We ran DFT (LDA) on the (10-11) face of PdTl2F6 (P-3m1) (10.4 Å thin film) and found that its surface energy is 0.30 J/m².

We ran hybrid DFT (HSE06) on a H dopant on an O site in zircon gadolinium vanadate (site fraction 1/24) (remark: doubtful: it includes the strain energy of another functional's geometry) and found that its substitution energy is 4.29 eV.

When the neutral Nb vacancy (site 3 of 3) in Nb5Te (Cmmm) (supercell of 24 atoms, under niobium-rich conditions) is calculated with hybrid DFT (HSE06) (remark: doubtful: it includes the strain energy of another functional's geometry), the formation energy is 3.27 eV.

When the (311) face of NbIr3 (Pm-3m) (7.0 Å thin film) is calculated with SCAN+rVV10, the work function is 4.84 eV.

We ran hybrid DFT (HSE06) on the (100) surface of Ag8In3 (C2/m) (13.5 Å film) (remark: doubtful: it includes the strain energy of another functional's geometry) and found that its surface energy is 0.89 J/m².

When a neutral Pt-on-Sr antisite defect in Sr2HfPtO6 (C2/m) (30-atom supercell, elemental reference states) is calculated with DFT-PBEsol, the formation energy is 7.98 eV.

We ran DFT-PBEsol on Pb substituting for Ga in ScPd2Ga (Fm-3m) (12.5% Pb) and found that its density of states within about 0.4 eV of the Fermi level is 0.498 states/eV per atom.

We ran rev-vdW-DF2 on a neutral Zn vacancy (site 1 of 3) in Sr4Zn3Ga (Pmm2) (32-atom cell) and found that its density of states within about 0.4 eV of the Fermi level is 0.815 states/eV per atom.

When a S dopant on an I site in SrCaNI (P63mc) (site fraction 1/8) is calculated with PBEsol+SOC, the net spin moment of the cell is 0.956 μB, the largest spin moment on one atom is 0.206 μB and the largest orbital moment on one atom, in size is 0.002 μB.

When a P dopant on an O site (next to 1 Te) in Bi6TeO12 (R-3) (site fraction 1/24) is calculated with DFT (r2SCAN), the substitution energy is 4.78 eV.

When the (010) face of LiNd2O3H (Immm) (3.6 Å thin film) is calculated with DFT-PBEsol, the largest spin moment on one atom is 2.850 μB.

We ran vdW-DF3-opt1 on B24C5As (Cm) (dopants far apart) (remark: doubtful: it includes the strain energy of another functional's geometry) and found that its interaction energy of the pair (negative for attraction) is -0.415 eV.